Computed values

RuBiAs [P2_1/c] | r²SCAN | electrons per atom (filled shells, Ru 4d) 7.5 | band centre from the Fermi level (filled shells, Ru 4d) -2.21 eV | electrons per atom (filled shells, Bi 6s) 1.8 | band centre from the Fermi level (filled shells, Bi 6s) -10.73 eV | electrons per atom (filled shells, Bi 6p) 3.0 | band centre from the Fermi level (filled shells, Bi 6p) -2.70 eV
Sc3SbN2 [P6_3/mmc] | r²SCAN | electrons per atom (filled shells, Sc 3d) 1.7 | band centre from the Fermi level (filled shells, Sc 3d) -3.35 eV | electrons per atom (filled shells, Sb 5s) 1.6 | band centre from the Fermi level (filled shells, Sb 5s) -10.21 eV | electrons per atom (filled shells, Sb 5p) 3.6 | band centre from the Fermi level (filled shells, Sb 5p) -3.82 eV
C17H14N2O3 [P-1] | r²SCAN+rVV10 | electrons per atom (filled shells, N 2p) 3.6 | band centre from the valence band top (filled shells, N 2p) -4.60 eV
BeAsH [Pmc2_1] | r²SCAN | electrons per atom (filled shells, As 4s) 1.4 | band centre from the valence band top (filled shells, As 4s) -11.18 eV | electrons per atom (filled shells, As 4p) 3.3 | band centre from the valence band top (filled shells, As 4p) -3.28 eV | electrons per atom (filled shells, H 1s) 1.0 | band centre from the valence band top (filled shells, H 1s) -5.47 eV
LiCuTe [P4/nmm] | r²SCAN | electrons per atom (filled shells, Cu 3d) 9.9 | band centre from the valence band top (filled shells, Cu 3d) -2.81 eV | electrons per atom (filled shells, Te 5s) 1.8 | band centre from the valence band top (filled shells, Te 5s) -12.00 eV | electrons per atom (filled shells, Te 5p) 5.0 | band centre from the valence band top (filled shells, Te 5p) -3.53 eV
Cu2PdSiTe4 [I-42m] | r²SCAN+rVV10 | electrons per atom (filled shells, Cu 3d) 9.8 | band centre from the Fermi level (filled shells, Cu 3d) -2.76 eV | electrons per atom (filled shells, Pd 4d) 9.3 | band centre from the Fermi level (filled shells, Pd 4d) -2.65 eV | electrons per atom (filled shells, Si 3p) 2.5 | electrons per atom (filled shells, Te 5s) 1.8
K2YGaCl6 [R3] | r²SCAN+rVV10 | electrons per atom (filled shells, Cl 3p) 5.5 | band centre from the valence band top (filled shells, Cl 3p) -2.40 eV
Ca2Ir3AuGa4 [P-4m2] | r²SCAN | electrons per atom (filled shells, Ir 5d) 8.3 | band centre from the Fermi level (filled shells, Ir 5d) -2.58 eV | electrons per atom (filled shells, Au 5d) 9.5 | band centre from the Fermi level (filled shells, Au 5d) -5.57 eV | electrons per atom (filled shells, Ga 4s) 1.3 | band centre from the Fermi level (filled shells, Ga 4s) -7.05 eV
Y6Si2AsSe3 [C2/m] | r²SCAN | electrons per atom (filled shells, Y 4d) 2.0 | electrons per atom (filled shells, Si 3p) 3.3 | band centre from the Fermi level (filled shells, Si 3p) -1.73 eV | electrons per atom (filled shells, As 4s) 1.5 | band centre from the Fermi level (filled shells, As 4s) -11.16 eV | electrons per atom (filled shells, As 4p) 4.0
SrAg2Al10 [Fmmm] | r²SCAN | electrons per atom (filled shells, Ag 4d) 9.7 | band centre from the Fermi level (filled shells, Ag 4d) -6.24 eV | electrons per atom (filled shells, Al 3p) 2.2 | band centre from the Fermi level (filled shells, Al 3p) -4.07 eV
NbCl4F [P-1] | r²SCAN+rVV10 | electrons per atom (filled shells, Nb 4d) 2.8 | band centre from the valence band top (filled shells, Nb 4d) -2.86 eV | electrons per atom (filled shells, Cl 3p) 5.2 | band centre from the valence band top (filled shells, Cl 3p) -1.39 eV | electrons per atom (filled shells, F 2p) 5.5 | band centre from the valence band top (filled shells, F 2p) -4.34 eV
Cs2Cu2HgCl6 [C2/m] | r²SCAN+rVV10 | electrons per atom (filled shells, Cs 5p) 6.0 | band centre from the valence band top (filled shells, Cs 5p) -7.92 eV | electrons per atom (filled shells, Cu 3d) 9.8 | band centre from the valence band top (filled shells, Cu 3d) -1.10 eV | electrons per atom (filled shells, Hg 5d) 10 | band centre from the valence band top (filled shells, Hg 5d) -6.69 eV